crystal	system	functional	remark	parent-crystal ΔE vs. bulk monoclinic (P21/c) [meV per cation]
isolated slab with 3 metal-atom layers built from bulk ferroelectric Pca21 Hf0.5Zr0.5O2 in the (001) orientation	polar c axis, alternating Hf/Zr planes, (1×2) surface cell, 1 O²⁻ added to the positive face and as many removed from the negative face per 53 Å²	r2SCAN on r2SCAN+rVV10 geometries	not checked against measurements	55.3